{"compound": "Rh6CuNiAl4", "space_group": "I4/mmm", "method": "r²SCAN", "remark": "doubtful: the cell and its end members may not have kept one structure", "energy relative to the composition-weighted average of Rh3CuAl2 and Rh3NiAl2 in their P4/mmm forms [meV/atom]": -0.843}